Simulation summary

r²SCAN+rVV10 run on Zr2Pd(3 3 2) slab [I4/mcm] finished: surface formation energy = 2.0 J/m²
r²SCAN+U run on BaCaFeF7 [P21/c] finished: enthalpy of formation = -3.6 eV atom⁻¹
r²SCAN+rVV10 run on roquesite (copper indium sulfide) finished: A({001})/A_total from the Wulff construction = 0.4 %
PBEsol run on Y3Cu4Si4 [Immm] finished: density ρ = 5.86 g/cm³, formation energy with respect to competing phases = -6 meV atom⁻¹, density of states at the Fermi energy = 0.21 per eV per atom
derived from HSE06, and from the study of self-trapping (r²SCAN, with the carrier's self-interaction removed), with any spin-orbit correction run on ZnBeO2 [I-42d] finished: computed conduction band minimum relative to the small hole polaron level, with any spin-orbit correction to Eg = 3.66 eV
the study of a defect (r²SCAN, against HSE06's band edges, with one trapped carrier's self-interaction removed) run on Sr2Ga2O5 [Pbca], interstitial F atom (F(i)) finished: mid-gap defect formation energy in the most favourable chemical-potential limit = 1.81 eV, mid-gap formation enthalpy ΔHf of the F interstitial (Δμ_F = 0 relative to the element) = -2.37 eV
PBEsol run on Nb36MnSi23 [Pmm2], (101) surface, no spin finished: surface formation energy = 2.6 J/m²
r²SCAN+rVV10 run on Y2Zr3Ge4(0 1 0) slab [Pnma] finished: electron work function = 4.6 eV
HSE06 run on orthorhombic Sr2Ge [Pnma] finished: computed minimum direct band gap = 0.81 eV
r2SCAN run on LaNi6Ge4(30-31) slab [P-6m2], spin-unpolarized finished: surface formation energy = 1.4 J/m²
r2SCAN run on Hf2CuGe2 [P4/mbm] finished: density ρ = 11.12 g/cm³, formation energy with respect to competing phases = 125 meV atom⁻¹, crystal binding energy relative to isolated atoms = 5.39 eV atom⁻¹, density of states at the Fermi energy = 0.23 per eV per atom
r²SCAN+rVV10 run on rock-salt CaS [Fm-3m] finished: shear modulus G = 44.5 GPa, E-modulus = 108 GPa
r²SCAN+rVV10 run on BiSbS3 [Pnma], neutral S vacancy finished: vacancy-induced Δμ_tot = 0.00 Bohr magnetons
HSE06 run on PtIn12V3O28 [P1] finished: computed E_gap = 1.3 eV
r²SCAN+U run on CuV(PO4)2 [P21/m] finished: total magnetic moment per atom = 0.0 μ_B/atom
HSE06 run on USb2O6 [C2/m] finished: computed E_gap = 2.6 eV